Simulation summary

* Pt12GaSn3 (P4/mmm), Pd substituting for Pt (site 2 of 5), 1 in 24: DFT-PBEsol density of states N(E) averaged over approximately E_F ± 0.4 eV 0.387 states/eV per atom
* InGaAsSb (P-4m2, #115), neutral Cu at an interstitial site, 32 atoms per supercell: DFT-PBEsol computed occupied-unoccupied gap 0.000 eV
* Pd6Cu5Ge (Cmmm): DFT-PBEsol (remark: without LO-TO splitting) ω_max(Γ) 241 cm⁻¹
* Sr7In3O2 (P2/m), Fe substituting for In (next to 2 In and 10 Sr), 1 in 6: DFT-r2SCAN substitution energy 2.95 eV
* sodium titanium oxide Na2TiO3 (C2/c, #15), (001)-oriented surface, 10.0-Å-thick slab: SevenNet-0+D3(BJ) (machine-learned potential) surface energy 1.18 J/m²
* intermetallic HfAuCuIn(110) surface (F-43m, #216), 6.9-Å-thick slab: r2SCAN+SOC (remark: doubtful: it includes the strain energy of another functional's geometry) surface energy 1.34 J/m²
* intermetallic Zr3NbPd2(101) surface (P4/mmm, #123), 12.7-Å-thick slab: DFT-r2SCAN surface energy 2.05 J/m²
* W2S3Se (Cm, #8): r2SCAN+rVV10 hole effective mass m_h* harmonically averaged over directions 0.705 m0
* Sc4As2SbSe (P2/m, #10): v2-sregTM density of states N(E) averaged over approximately E_F ± 0.4 eV 0.327 states/eV per atom
* Mg2CdZnO4 (I-42m), (100) surface, 7.1 Å film: DFT-HSE06 computed VBM–CBM gap 0.79 eV
* Sc2SbTe (P6_3/mmc, #194): PET-OMat-S (machine-learned potential) bulk modulus 63 GPa
* intermetallic Y3NiSn5 (P31m, #157): r2SCAN+SOC density of states N(E) averaged over approximately E_F ± 0.4 eV 0.569 states/eV per atom